the aqueous cleavage of the Si-Si bond of SiH2(SiH3)-SiH3 (a cluster model of silicon) by water, 4 further explicit waters, in pure water, direct path with no adduct
functional: ωB97M-V/C-PCM//B3LYP-D4
remark: this method missed its lab check
Δ‡G at 25 °C (greatest increase from the reactants or any preceding local minimum): 142.5 kJ/mol
log10 of the Eyring rate constant per bond (s⁻¹) in pure water at 25 °C: -12.2

the aqueous cleavage of the Si-N bond of Si(OH)3-NH2 (a cluster model of silicon nitride) by HF2⁻, 4 further explicit waters, etchant at 1 mol/L, associative path
functional: ωB97M-V/SMD//B3LYP-D4
remark: this method missed its lab check; ωB97M-V's Si-N barriers are far below those from measured etch rates
Δ‡G at 25 °C (greatest increase from the reactants or any preceding local minimum): 23.8 kJ/mol
log10(k_Eyring/s⁻¹) per bond at 25 °C with 1 mol/L etchant: 8.6
log k2 (Eyring, per bond, k2 in M⁻¹ s⁻¹, 25 °C, infinite dilution): 8.6

breaking of the Si-N bond of the SiN_x model cluster Si(OH)3-NHSi(NH2)3 by the HF/H3O⁺ pair in water, 3 more waters included explicitly, 1 mol dm⁻³ etchant with its components already associated, proceeds associatively, not by the lowest path found
functional: ωB97M-V/SMD//B3LYP-D4
remark: this method missed its lab check; ωB97M-V's Si-N barriers are far below those from measured etch rates
Δ‡G at 25 °C (greatest increase from the reactants or any preceding local minimum): 49.0 kJ/mol

acid hydrolysis of the Si–O bond in the SiO2 cluster model Si(OH)F2-OSiH3 by aqueous H3O⁺, 1 extra explicit water, etchant concentration 1 mol dm⁻³, secondary associative pathway (the lowest path found is another)
functional: PBE0-D3(BJ)/SMD//B3LYP-D4
remark: this method missed its lab check; with so few waters the barrier may be far off
Δ‡G at 25 °C (greatest increase from the reactants or any preceding local minimum): 107.8 kJ/mol

the aqueous oxidation of the Si-Si bond of SiH3-SiH3 (a cluster model of silicon) by H2O2, 2 further explicit waters, etchant at 1 mol/L, an alternative to the lowest path found, multistep oxidation
functional: PBE0-D3(BJ)/SMD//B3LYP-D4
remark: this method missed its lab check; a structure keeps a stray imaginary mode
Δ‡G at 25 °C (greatest increase from the reactants or any preceding local minimum): 122.3 kJ/mol

acid hydrolysis of the In–N bond in the InN cluster model InCl2(H2O)-NHIn(OH)2(H2O) by aqueous H3O⁺, extra explicit H2O: 3, etchant: 1 mol/L, reaction type: hydrolysis
functional: ωB97M-V/SMD//B3LYP-D4
remark: this method missed its lab check; the metal has fewer neighbors than in many solids, so may react far more easily than its film; the metal may hold too few waters; ωB97M-V's barriers on metals are below measured ones; forms with a further bridge, which can be much lower, were left out
Δ‡G at 25 °C (greatest increase from the reactants or any preceding local minimum): 69.6 kJ/mol
log10(k_Eyring/s⁻¹) per bond at 25 °C with 1 mol/L etchant: 0.6

aqueous cleavage of the Si-C bond of SiF3-C≡CH (a cluster model of a low-k film, as made or after a plasma) by water, in neat water with 3 additional explicit waters, associative route
functional: ωB97M-V/C-PCM//B3LYP-D4
remark: this method missed its lab check
Δ‡G at 25 °C (greatest increase from the reactants or any preceding local minimum): 88.1 kJ/mol
log10 of the Eyring rate constant per bond (s⁻¹) in pure water at 25 °C: -2.6

aqueous oxidation of the Si-Si bond of SiF-Si at a corner of a ten-atom cage cut from silicon and capped with H, as on a (111) face (a cluster model of silicon) by H2SO5, 3 more explicit waters, c(etchant) = 1 mol/L, etchant preassembled, oxidation in one step
functional: LC-ωPBE-D3(BJ)/SMD//B3LYP-D4
remark: this method missed its lab check
Δ‡G at 25 °C (greatest increase from the reactants or any preceding local minimum): 128.1 kJ/mol
log₁₀(k_TST/s⁻¹) per bond (25 °C, [preassociated etchant] = 1 M): -9.6

aqueous-phase reaction of H2O2 with the aluminum silicate model cluster Al(OH)2(H2O)–OSi(OH)3 that breaks the Al–O bond but preserves the O–O bond, 3 additional explicit waters, etchant concentration 1 mol/L, via initial coordination of the entering group to the metal
functional: ωB97M-V/SMD//B3LYP-D4
remark: this method missed its lab check; the metal has fewer neighbors than in many solids, so may react far more easily than its film; the metal may hold too few waters; ωB97M-V's barriers on metals are below measured ones; forms with a further bridge, which can be much lower, were left out
Δ‡G at 25 °C (greatest increase from the reactants or any preceding local minimum): 47.7 kJ/mol
log10(k_Eyring/s⁻¹) per bond at 25 °C with 1 mol/L etchant: 4.4

acid hydrolysis of the Zr–O bond in the ZrO2 cluster model Zr(OH)3-OZr(OH)3 by aqueous H3O⁺, no explicit water beyond the model, etchant concentration 1 mol·L⁻¹, hydrolysis mechanism
functional: PBE0-D3(BJ)/SMD//B3LYP-D4
remark: this method missed its lab check; the metal has fewer neighbors than in many solids, so may react far more easily than its film; the metal may hold too few waters; with so few waters the barrier may be far off; ωB97M-V's barriers on metals are below measured ones; forms with a further bridge, which can be much lower, were left out
Δ‡G at 25 °C (greatest increase from the reactants or any preceding local minimum): 55.6 kJ/mol
log10(k_Eyring/s⁻¹) per bond at 25 °C with 1 mol/L etchant: 3.1

the aqueous cleavage of the Si-Si bond of SiH(OH)2-SiH3 (a cluster model of silicon) by HF with H3O⁺, 3 further explicit waters, etchant at 1 mol/L, its parts already together, associative path
functional: LC-ωPBE-D3(BJ)/SMD//B3LYP-D4
remark: this method missed its lab check
Δ‡G at 25 °C (greatest increase from the reactants or any preceding local minimum): 120.5 kJ/mol
log₁₀(k_TST/s⁻¹) per bond (25 °C, [preassociated etchant] = 1 M): -8.3

aqueous cleavage of the Ge-Si bond of Ge(OH)2-Si on an edge of a ten-atom cage cut from silicon and capped with H, as on a (100) face, with Si elsewhere (a cluster model of SiGe) by water, pure water, 3 explicit water molecules added, associative alternative to the lowest pathway identified
functional: r²SCAN-D4/SMD//B3LYP-D4
remark: this method missed its lab check; ωB97M-V's barriers for Ge and SiGe are far above those from measured etch rates
Δ‡G at 25 °C (greatest increase from the reactants or any preceding local minimum): 125.5 kJ/mol

NH3-assisted oxidation by H2O2 in water of the Ge-Si bond in a GeH(SiH3)2-SiH3 cluster representing SiGe, 3 explicit H2O added, c(etchant) = 1 mol/L, etchant parts already associated, alternative path other than the lowest, multistep oxidation
functional: LC-ωPBE-D3(BJ)/SMD//B3LYP-D4
remark: this method missed its lab check; ωB97M-V's barriers for Ge and SiGe are far above those from measured etch rates
Δ‡G at 25 °C (greatest increase from the reactants or any preceding local minimum): 117.6 kJ/mol

cleavage of the Si–O bond by aqueous H2PO4⁻ in the Si(OSiH3)(OH)F-OSiH3 cluster model of SiO2, 3 additional explicit H₂O, etchant at 1 mol L⁻¹, associative reaction path
functional: ωB97M-V/SMD//B3LYP-D4
remark: this method missed its lab check
Δ‡G at 25 °C (greatest increase from the reactants or any preceding local minimum): 39.8 kJ/mol
log10(k_Eyring/s⁻¹) per bond at 25 °C with 1 mol/L etchant: 5.8
log k2 (Eyring, per bond, k2 in M⁻¹ s⁻¹, 25 °C, infinite dilution): 6.1

the aqueous cleavage of the B-O bond of B(OH)2-OSi(OH)3 (a cluster model of borosilicate glass) by F⁻, 4 further explicit waters, etchant at 1 mol/L, associative path
functional: PBE0-D3(BJ)/SMD//B3LYP-D4
remark: this method missed its lab check
Δ‡G at 25 °C (greatest increase from the reactants or any preceding local minimum): 64.0 kJ/mol
log10(k_Eyring/s⁻¹) per bond at 25 °C with 1 mol/L etchant: 1.6

aqueous HF + HCl etch step that breaks the Si-O bond of the SiO2 model cluster Si(OSiH3)(OH)2-OH, +3 explicit H2O, [etchant] = 1 mol/L, preassociated, alternative path 2 (not the lowest), associative
functional: r²SCAN-D4/SMD//B3LYP-D4
remark: this method missed its lab check
Δ‡G at 25 °C (greatest increase from the reactants or any preceding local minimum): 55.3 kJ/mol